Si(111) surface covered with adsorbed bromine, reaction H(g) + Br* → HBr(g) (abstraction by a radical) at a surface Si atom, 1.15 nm² surface cell by transition-state theory on HSE06-D3(BJ)//r2SCAN+rVV10 (remark: r2SCAN+rVV10 missed its lab check on barriers; a structure isn't fully relaxed; its electronic state is in doubt) => decadic logarithm of the rate per available site in 1/s, from the gas phase over the barrier, at 1 Torr and 1000 °C 5.4